DFT results

## β-Si3N4(0001) with NH2 and NH coverages of 6.0 and 6.0 nm⁻², band of the antisymmetric N-H stretch of weakly hydrogen-bonded NH2 bonded to Hf and Si (one mode per cell) at the reacting site before the step N-H* + N-HfCl3* → (N)2HfCl2* + HCl (earlier: HfCl4 binds at N-H and loses Cl as HCl), 1.5 nm² per periodic cell
GGA-PBEsol results
remark: not checked against measurements
infrared intensity (per cell, field normal to the surface): 13 km/mol

## diffusion of the interstitial O along the coincidence interface of Al3Sc(111) with N-terminated WC-type TaN(0001), lattices matched 1:4 by surface cells, in-plane rotation 0°, TaN lattice strained to fit by -1.6% and -1.6%
GGA-PBEsol results
remark: the same calculation in r2SCAN missed its lab check; an idealized interface
migration barrier (along [10-1]): 1.07 eV
migration barrier (along [-12-1]): 1.07 eV
migration barrier in the easiest direction minus the bulk's: 0.64 eV
migration barrier in the easiest direction minus the bulk's, plus the segregation energy: -0.40 eV

## a-Al3O3N, reaction Al-O + H2 → Al-H + H-O of one molecule with one Al-O bond, after reaction at one 1.9 Å bond chosen for a low-lying TS, a site with 5 O neighbors on the attacked Al and 3 Al on the leaving O, at 122° and 145° to the bond
r2SCAN+rVV10 results
remark: a learned potential made the glass; the molecule falls apart with no barrier
Bader charge of the attacked Al: 2.47 e
Bader charge of the leaving O: -1.54 e
Bader charge of the molecule's attacking H: -0.68 e
Bader charge of the transferred H: 0.58 e

## clean Cu(100), ordered monolayer of the thiol C6HF5S (R-SH → RS* + ½ H2, R = pentafluorophenyl)
r2SCAN+rVV10 on rev-vdW-DF2 geometries results
remark: not checked against measurements; without the metal adatoms that real thiolates bind; a small difference, which magnifies errors
reaction energy per added molecule (on going from 2.63 to 3.16 per nm², negative if favourable): -2.3 eV
reaction energy per added molecule (on going from 3.16 to 3.94 per nm², negative if favourable): -2.5 eV

## amorphous Si2N2O terminated with 1.7 NH2, 3.4 OH and 3.4 NH per nm², N atom (bonded to 2 C and Hf; accepting an H bond from N; one of 4 alike) of intact adsorbed Hf(NMe2)4, coverage = 0.85/nm2
r2SCAN+rVV10 results
remark: one small patch, and a learned potential made the glass; the surface is metastable, as it has a lower form
shortest bond length N-C: 1.45 Å
longest bond length N-C: 1.46 Å
bond length N-Hf: 2.07 Å
hydrogen-bond length from H to its acceptor (accepted from N): 1.87 Å
height above the adsorbate-free surface's top heavy atom: 1.4 Å

## polar orthorhombic (Pca21) ZrO2 with Al on 3.12% of the cation sites and Cl on 1.56% of the anion sites, stress-free, one quasi-random Zr31AlO63Cl cell, uniform polarization reversal with the polar and spacer layers swapping roles
r2SCAN+rVV10 results
volume per cation site (at the transition state): 34.28 Å³
theoretical band gap (at the transition state): 4.58 eV

## C at the asymmetric Σ75 52.2° GB with planes (3 -4 0)/(2 -11 10) in face-centred cubic Ir, lowest arrangement found, 1.8 solute atoms per nm²
PBEsol+SOC + Landauer transport results
remark: the same calculation in r2SCAN missed its lab check on pure metals' clean boundaries
specific resistance added to the clean boundary's: 0.022 fΩ m²
specific resistance: 0.634 fΩ m²
mean electron reflection probability (incident from the (3 -4 0) grain): 55.4 %
mean electron reflection probability (incident from the (2 -11 10) grain): 54.8 %
Landauer conductance per area: 0.8691 ×10¹⁵ S/m²

## the gas-phase insertion Al(CH3)2Cl + GeH2 → Al(GeH2Cl)(CH3)2
PW6B95-D3(BJ)//ωB97X-D3(BJ) results
remark: the bond is only partly broken in the product
reaction enthalpy at 298 K: -114.8 kJ/mol

## TaC (Fm-3m), freestanding (100) thin film (t = 2.9 nm), 13-atomic-layer film with current flowing along [011] at 300 K
RPBE on rescaled r2SCAN geometries results
remark: not checked against measurements
ballistic conductance per width (Fermi level shifted by -0.2 eV): 34.9 G₀/nm
ballistic conductance per width (Fermi level shifted by -0.1 eV): 36.7 G₀/nm
ballistic conductance per width (Fermi level shifted by +0.1 eV): 40.4 G₀/nm
ballistic conductance per width (Fermi level shifted by +0.2 eV): 41.4 G₀/nm

## amorphous phase of In-Ga-Zn-O with 3:1:2 cation stoichiometry, O atom (bonded to 1 In, 1 Ga and 1 Zn; 2.73 Å from the defect) at an O vacancy (charge 0; the missing O was bonded to 3 In and 1 Ga; nearest metals In at 1.9 Å, In at 2.1 Å, In at 2.3 Å, Ga at 2.9 Å and Zn at 3.3 Å)
HSE06 on r2SCAN geometries results
remark: such values missed their lab check; a learned potential made the glass
quadrupole coupling C_Q of ¹⁷O: 4.43 MHz

## Al2Sc (Fd-3m), free-standing 0.69 nm thick (100) film, 7 atomic layers, both faces Al-terminated
r²SCAN results
remark: the relaxation wasn't fully converged; magnetic here, unlike the bulk, perhaps spuriously
relaxed interlayer spacing (layers 1 and 2 from the top): 0.939 Å
relaxed interlayer spacing (layers 2 and 3 from the top): 0.952 Å
relaxed interlayer spacing (layers 3 and 4 from the top): 0.948 Å

## bixbyite In2O3 (Ia-3), Mg substituting for In adjacent to Ge substituting for In, charge +1, spin 1/2, on the In site with 6 O at a mean 2.18 Å and the In site with 6 O at a mean 2.19 Å, about C1 symmetry, nucleus: O with 1 Mg at 2.09 Å and 3 In at 2.21 to 2.23 Å, 2.53 Å from the atom with the most spin
r2SCAN on HSE06 geometries results
remark: a lower, rearranged state exists
quadrupole coupling eQVzz/h of ¹⁷O: -2.59 MHz
net spin on the atom (in its Voronoi cell): 0.189 electrons

## c-Si, substitutional S adjacent to substitutional Au, charge +1, spin 1, about C3v symmetry, nucleus: S with 3 Si at 2.32 Å and 1 Au at 2.71 Å, part of the defect, 2.71 Å from the atom with the most spin
DD-PBE0 on HSE06 geometries results
remark: the ground state is unsure; the isotropic part lacks core polarization
isotropic ³³S hyperfine coupling a: -1.56 MHz
axial ³³S hyperfine coupling b (A∥ = a + 2b): -0.42 MHz

## MgZn7Se8 (F-43m), Cr substituting for Zn, ordered alloy, Wyckoff position 4b coordinated by 4 Se atoms at 2.47 Å on average, using elemental reservoirs
rev-vdW-DF2 with HSE06 band edges results
remark: not checked against measurements
formation energy with Fermi level in mid gap: 1.68 eV
most stable charge with Fermi level in mid gap: 0.00 e

## heterobilayer of ZrSSe over PtSe2, stacked AbC CaB, with atomic planes Se, Zr, S from the bottom up in the upper layer, sites labeled bottom to top, uppercase for anions and lowercase for cations, strained to the same lattice parameter
DFT-LDA results
remark: not checked against measurements; rough, as the gap is nearly or fully closed
energy relative to AbC AbC stacking: 118.54 meV per unit cell
interlayer spacing between the facing atomic planes: 3.540 Å
electrostatic potential step (vacuum above minus below): -124.1 mV

## wurtzite GaN (P63mc), Cd on Ga's site next to F on N's site, charge +1
r²SCAN results
Bader charge of Ga (mean over 2 atoms 3.9 Å from the defect's centre): 1.62 e
Bader charge of N (mean over 2 atoms 4.0 Å from the defect's centre): -1.60 e
Bader charge of Ga (mean over 2 atoms 4.1 Å from the defect's centre): 1.62 e

## wurtzite BeO alloyed with Zn at 41.7% of the cation sites, zero stress, one Be28Zn20O48 SQS supercell, coherent switching path through the planar layered-hexagonal structure
DFT-LDA results
remark: the same calculation in r2SCAN+rVV10 missed its lab check; real films switch at far lower fields
intrinsic coercive field from the path's steepest slope (forward): 38.8 MV/cm
intrinsic coercive field from the path's steepest slope (backward): 38.9 MV/cm

## SiCl4* dissociation to SiCl3* + Cl* on the (112) face of Si-terminated tetragonal MoSi2 carrying 8.1 CO per nm², slab cell with a surface area of 1.24 nm²
harmonic transition-state theory on rev-vdW-DF2 results
remark: this method missed its lab check on clean surfaces' barriers; the layer has a lower arrangement that the search missed; the surface itself rearranges; counts from the reactant's rearranged layer; the top may be too high, as its layer is in a higher form than the reactant's; may include a further rebuilding of the surface; may be too fast, as any rise to the separated fragments isn't counted
log10 of the reaction probability per collision from the gas (300 °C, if the layer doesn't block it): -9.2

## single Cs atom on free-standing monolayer 1H-WSe2 with a V_WSe6 vacancy complex (one W and its six Se neighbours missing)
rev-vdW-DF2 on r2SCAN+rVV10 geometries results
remark: not checked against measurements; the empty opening is metastable; leaving the opening costs more
barrier to pass through the sheet from where it lands: 1.11 eV

## rutile TiO2, Co substituting for Ti
HSE results
distance from the Co atom to its nearest neighbour, O (charge +1): 1.93 Å
displacement of the Co atom from the lattice site (charge +1): 0.00 Å
distance from the Co atom to its nearest neighbour, O (charge 0): 1.89 Å
displacement of the Co atom from the lattice site (charge 0): 0.00 Å
distance from the Co atom to its nearest neighbour, O (charge -2): 2.05 Å
displacement of the Co atom from the lattice site (charge -2): 0.00 Å

## transition state in the aqueous cleavage of the Zn-S bond of Zn(OH)(H2O)2-SH (a cluster model of ZnS) by HBr, 3 further explicit waters, etchant at 1 mol/L, its parts already together, direct path with no adduct; at this point: Zn-Br forms and Zn-S breaks
ωB97M-V/SMD//B3LYP-D4 results
Zn-S Wiberg bond order (bond to the leaving group): 0.08
intrinsic atomic orbital charge on the central Zn: 1.50 e
intrinsic atomic orbital charge on the leaving S: -0.81 e
Zn-Br Wiberg bond order (forming bond): 0.24

## amorphous indium gallium oxide with an atomic In:Ga ratio of 1:2, O atom (bonded to 2 In and 2 Ga; to 2 In and 1 Ga without the defect; 2.49 Å from the defect) at interstitial H (charge -1; as H on metal; nearest metals Ga at 1.7 Å, In at 1.9 Å, Ga at 3.0 Å, Ga at 3.3 Å and In at 3.3 Å)
LAK on r2SCAN geometries results
remark: such values missed their lab check; a learned potential made the glass; usually not the lowest form at this charge
quadrupole coupling C_Q of ¹⁷O: 4.38 MHz

## Fe (Im-3m), Ta solute substituting for Fe at the screw dislocation with Burgers vector 1/2⟨111⟩, b = 1/2⟨111⟩, ξ ∥ ⟨111⟩, defect repeated periodically every 7.4 Å along the line
r2SCAN on RPBE geometries results
remark: this method missed its lab check; relaxed with another moment than this method's; functionals differ widely in iron
binding energy to the dislocation (positive if they attract): 0.01 eV

## Ta impurity at the Σ7 (321)[-111] symmetric tilt grain boundary of face-centered cubic Rh, areal solute density 1/0.81 nm⁻²
RPBE results
remark: only its sign in r2SCAN was checked against measurements
Rice-Wang change in the work of separation per solute atom (negative if embrittling) (solute at its most stable site on either fracture surface): -0.24 eV